Computed values

r2SCAN run on tetragonal Pd15ZnBi4 (space group P4/mmm, #123) finished: C_abs/V of a small sphere in water (400–700 nm) = 12 μm²/μm³, C_abs/V of a small sphere in water (700–1350 nm) = 3.3 μm²/μm³
r2SCAN run on rhombohedral Y2Ag2Zn15 (space group R-3m, #166) finished: C_abs/V of a small sphere in water (400–700 nm) = 12 μm²/μm³, C_abs/V of a small sphere in water (700–1350 nm) = 4.5 μm²/μm³
r2SCAN run on tetragonal Mg4PdGa3 (space group P4/mmm, #123) finished: C_abs/V of a small sphere in water (400–700 nm) = 14 μm²/μm³, C_abs/V of a small sphere in water (700–1350 nm) = 1.3 μm²/μm³
r2SCAN run on Ca3Pd4Zn4 (space group Immm) finished: C_abs/V of a small sphere in water (400–700 nm) = 30 μm²/μm³, C_abs/V of a small sphere in water (700–1350 nm) = 4.8 μm²/μm³
r2SCAN run on Y2RuPd (space group Fm-3m) finished: C_abs/V of a small sphere in water (400–700 nm) = 23 μm²/μm³, C_abs/V of a small sphere in water (700–1350 nm) = 5.1 μm²/μm³
r2SCAN run on tetragonal Pd5AlP (space group P4/mmm, #123) finished: C_abs/V of a small sphere in water (400–700 nm) = 15 μm²/μm³, C_abs/V of a small sphere in water (700–1350 nm) = 3.1 μm²/μm³
r2SCAN run on Ti4CSe5 (space group C2/m) finished: C_abs/V of a small sphere in water (400–700 nm) = 15 μm²/μm³, C_abs/V of a small sphere in water (700–1350 nm) = 5.2 μm²/μm³
r2SCAN run on tetragonal Rh4Ir4Pt (space group I4/mmm, #139) finished: C_abs/V of a small sphere in water (400–700 nm) = 6.6 μm²/μm³, C_abs/V of a small sphere in water (700–1350 nm) = 1.6 μm²/μm³
r2SCAN run on orthorhombic Mg2PtAg (space group Pmmm, #47) finished: C_abs/V of a small sphere in water (400–700 nm) = 20 μm²/μm³, C_abs/V of a small sphere in water (700–1350 nm) = 2.6 μm²/μm³
r2SCAN run on hexagonal Zr3C2Bi (space group P63/mmc, #194) finished: C_abs/V of a small sphere in water (400–700 nm) = 18 μm²/μm³, C_abs/V of a small sphere in water (700–1350 nm) = 5.3 μm²/μm³
r2SCAN run on cubic Sr3Rh4Si4 (space group I-43m, #217) finished: C_abs/V of a small sphere in water (400–700 nm) = 22 μm²/μm³, C_abs/V of a small sphere in water (700–1350 nm) = 8.1 μm²/μm³
r2SCAN run on 9R Na (space group R-3m) finished: C_abs/V of a small sphere in water (400–700 nm) = 193 μm²/μm³, C_abs/V of a small sphere in water (700–1350 nm) = 1.1 μm²/μm³
r2SCAN run on Sc5Ru2 (space group C2/c) finished: C_abs/V of a small sphere in water (400–700 nm) = 13 μm²/μm³, C_abs/V of a small sphere in water (700–1350 nm) = 5.5 μm²/μm³
r2SCAN run on cubic Mg3AuIn (space group Pm-3m, #221) finished: C_abs/V of a small sphere in water (400–700 nm) = 12 μm²/μm³, C_abs/V of a small sphere in water (700–1350 nm) = 1.7 μm²/μm³
r2SCAN run on tetragonal CaCoZnP (space group P4/nmm, #129) finished: C_abs/V of a small sphere in water (400–700 nm) = 24 μm²/μm³, C_abs/V of a small sphere in water (700–1350 nm) = 5.3 μm²/μm³
r2SCAN run on tetragonal Ba2Pt4ZnSn3 (space group P-4m2, #115) finished: C_abs/V of a small sphere in water (400–700 nm) = 27 μm²/μm³, C_abs/V of a small sphere in water (700–1350 nm) = 6.3 μm²/μm³
r2SCAN run on tetragonal BaCu4S4 (space group I4/m, #87) finished: C_abs/V of a small sphere in water (400–700 nm) = 8.6 μm²/μm³, C_abs/V of a small sphere in water (700–1350 nm) = 23 μm²/μm³
r2SCAN run on orthorhombic Ta4RuC2 (space group Cmcm, #63) finished: C_abs/V of a small sphere in water (400–700 nm) = 12 μm²/μm³, C_abs/V of a small sphere in water (700–1350 nm) = 4.6 μm²/μm³
r2SCAN run on monoclinic Ba2ZnGa2 (space group C2/m, #12) finished: C_abs/V of a small sphere in water (400–700 nm) = 15 μm²/μm³, C_abs/V of a small sphere in water (700–1350 nm) = 6.6 μm²/μm³
r2SCAN run on orthorhombic CuAg2ZnGa (space group Imm2, #44) finished: C_abs/V of a small sphere in water (400–700 nm) = 15 μm²/μm³, C_abs/V of a small sphere in water (700–1350 nm) = 3.2 μm²/μm³
r2SCAN run on CaPd6In (space group P-6m2) finished: C_abs/V of a small sphere in water (400–700 nm) = 21 μm²/μm³, C_abs/V of a small sphere in water (700–1350 nm) = 5.4 μm²/μm³
r2SCAN run on triclinic Ni2PdSe4 (space group P-1, #2) finished: C_abs/V of a small sphere in water (400–700 nm) = 25 μm²/μm³, C_abs/V of a small sphere in water (700–1350 nm) = 5.3 μm²/μm³
r2SCAN run on tetragonal Fe3NiAl4 (space group P4/mmm, #123) finished: C_abs/V of a small sphere in water (400–700 nm) = 15 μm²/μm³, C_abs/V of a small sphere in water (700–1350 nm) = 5.0 μm²/μm³
r2SCAN run on monoclinic Nb2RuPd6 (space group C2/m, #12) finished: C_abs/V of a small sphere in water (400–700 nm) = 9.4 μm²/μm³, C_abs/V of a small sphere in water (700–1350 nm) = 3.5 μm²/μm³